DFT results

When YRu2Cd3 [P6/mmm] is calculated with r²SCAN, the density of states within about 0.2 eV of the Fermi level is 0.968 states/eV per atom.
When IrB [P-6m2] is calculated with SCAN, the density of states within about 0.2 eV of the Fermi level is 0.351 states/eV per atom and the mean Fermi velocity is 5.276 10⁵ m/s.
When Ta3Cr5 [No. 65] (+3% [010] uniaxial strain) is calculated with vdW-DF2, the density of states within about 0.2 eV of the Fermi level is 0.682 states/eV per atom.
When K2NiF4-type Sr2CrO4 is calculated with LDA, the density of states within about 0.2 eV of the Fermi level is 0.394 states/eV per atom, the spin polarisation near the Fermi level is 87.95 % and the largest spin moment on one atom is 1.626 μB.
When La3GeN [No. 221] is calculated with LDA, the density of states within about 0.2 eV of the Fermi level is 0.634 states/eV per atom.
When Hf3SSeTe4 [No. 156] (under 8 GPa pressure) is calculated with MN15-L, the density of states within about 0.2 eV of the Fermi level is 0.247 states/eV per atom.
We ran SOGGA on Pt4CuZn3 [No. 139] (-3% equibiaxial strain in (110)) and found that its density of states within about 0.2 eV of the Fermi level is 0.275 states/eV per atom.
We ran HSE06 on TaMnPd6 [No. 123] and found that its density of states within about 0.2 eV of the Fermi level is 0.167 states/eV per atom, its spin polarisation near the Fermi level is 13.27 % and its largest spin moment on one atom is 4.553 μB.